Computed values

## HfTaC2 (110) (P4/nmm, tetragonal), 11.3 Å slab
HSE06 hybrid DFT results
computed energy gap: 0.00 eV

## YAl3O6, (100) film, about 10 Å thick (on the ordered crystal's own axes)
HSE06 hybrid DFT results
computed energy gap: 4.07 eV

## Ru3PtGeSi3 (110) (P4mm, tetragonal), 8.5 Å slab
r2SCAN+SOC results
computed energy gap: 0.00 eV

## ordered HgSn0.5Ge0.5As1.5P0.5 (P1, triclinic)
AM05 results
computed energy gap: 0.00 eV

## Ni3GaTe2 (P63/mmc, hexagonal), nanosheet, 1 layer thick
HSE06+D3(BJ) results
computed energy gap: 0.00 eV

## Ca6SeS5 (C2/m)
PBEsol+D3(BJ) results
computed energy gap: 2.18 eV

## Ba5Ca (010) (Amm2, orthorhombic), 6.4 Å slab
HSE06 hybrid DFT results
computed energy gap: 0.00 eV

## ordered W0.5Mo0.5O3 (Pm, monoclinic), nanosheet, 2L
rev-vdW-DF2 results
computed energy gap: 0.66 eV

## CdGePAs (Cc, monoclinic)
HSEsol results
computed energy gap: 0.94 eV

## Pd3Te2 (100) (Cmcm, orthorhombic), 5.8 Å slab
r2SCAN meta-GGA results
computed energy gap: 0.00 eV

## zinc-blende AlAs (F-43m), (110) surface, 6.0 Å film
PBE0@PBE results
computed energy gap: 1.64 eV
observed: bulk AlAs (zincblende, F-43m): band gap = 2.23 eV (0 K)

## SrRuFeO6 (11-20) (P312, trigonal), 10.1 Å slab
WC results
remark: doubtful
computed energy gap: 0.00 eV

## WRu5, film, in (10-10) orientation,, thickness ≈ 8 Å, indexed as {11-20} in the underlying hexagonal cell
DFT (PBEsol) results
computed energy gap: 0.00 eV

## Sc2Zr3Ni2 (C2/m, monoclinic)
HISS results
computed energy gap: 0.00 eV

## SrLa4Te5 (100) (I4/mmm, tetragonal), 4.5 Å slab
HSEsol results
computed energy gap: 0.00 eV

## LuIrSn (10-10) (P-62m, hexagonal), 12.9 Å slab
DFT (PBEsol) results
computed energy gap: 0.00 eV

## Ta2PtPd4 (C2/m, monoclinic)
r2SCAN meta-GGA results
computed energy gap: 0.00 eV

## In4AlGaAs4Sb2 (C2/m, monoclinic)
DFT (PBEsol) results
computed energy gap: 0.00 eV

## ordered Ta0.5Nb0.5Mo (Cmm2, orthorhombic)
HSE12 results
computed energy gap: 0.00 eV

## Sr2B4SnPbS12 (P-1, triclinic)
HSE06 hybrid DFT results
computed energy gap: 1.20 eV

## TiNi2Cu (P4/mmm)
HSE12 results
computed energy gap: 0.00 eV

## MoCoGa (I4mm), (110) surface, 13.7 Å film
r2SCAN meta-GGA results
computed energy gap: 0.00 eV

## CsKS (P4/nmm), (100) surface, 15.1 Å film
HSEsol results
computed energy gap: 2.52 eV

## Ni2Si3 (P-4c2, tetragonal)
r2SCAN meta-GGA results
computed energy gap: 0.00 eV